Calculated properties

Formula & Space group & Functional & Energy separation between the two highest valence bands [eV] \\
\hline
C$_{12}$H$_{19}$BiCl$_{2}$N$_{2}$ & P$\bar{1}$ & r2SCAN+rVV10 & 0.02 \\
Cd2O(OH)2 & P-3m1 & r2SCAN+rVV10 & 0.00 \\
WMo$_{3}$Se$_{4}$S$_{4}$ & P3m1 & r2SCAN+rVV10 & 0.07 \\
β-silver aluminate & - & DFT-r2SCAN & 0.00 \\
KScIn$_{2}$Cl$_{6}$ & R$\bar{3}$ & r2SCAN+rVV10 & 0.03 \\
K$_{2}$InAlSe$_{4}$ & I$\bar{4}$ & r2SCAN+rVV10 & 0.56 \\
CsRb$_{3}$Ag$_{2}$P$_{2}$ & Pm & r2SCAN+rVV10 & 0.34 \\
BeCdGe$_{2}$As$_{4}$ & I$\bar{4}$ & DFT-r2SCAN & 0.00 \\
PbLu2S4 & Pnma & DFT-r2SCAN & 0.00 \\
Sr2BiBr & R-3m & r2SCAN+rVV10 & 0.00 \\
Sr$_{2}$AcTaN$_{4}$ & Pmn2$_{1}$ & DFT-r2SCAN & 0.15 \\
LiBaScF6 & P-31c & DFT-r2SCAN & 0.00 \\
Rb2Hg(CN)4 & Fd-3m & r2SCAN+rVV10 & 0.00 \\
SrMgSn$_{2}$Se$_{4}$ & P2/m & r2SCAN+rVV10 & 1.12 \\
C$_{30}$H$_{28}$N$_{6}$NiO$_{4}$S$_{2}$ & P$\bar{1}$ & r2SCAN+rVV10 & 0.21 \\
ScWN3 & R3c & DFT-r2SCAN & 0.00 \\
Sr$_{2}$Mg$_{3}$F$_{10}$ & C2/m & DFT-r2SCAN & 0.00 \\
Ag$_{3}$SbSe$_{2}$S$_{2}$ & C2 & r2SCAN+rVV10 & 0.15 \\
Tl3Tm2YS6 & C2/m & r2SCAN+rVV10 & 1.02 \\
Ca$_{2}$TiSn$_{2}$O$_{8}$ & C2/m & DFT-r2SCAN & 0.00 \\
Rb3AlAs2 & Ibam & r2SCAN+rVV10 & 0.33 \\
RbK3Ag2As2 & Pm, #6 & r2SCAN+rVV10 & 0.23 \\
Rb$_{2}$Ba$_{6}$Sb$_{5}$HO & I4/mcm & r2SCAN+rVV10 & 0.00 \\
NaSc(SeO3)2 & Pnma & DFT-r2SCAN & 0.22 \\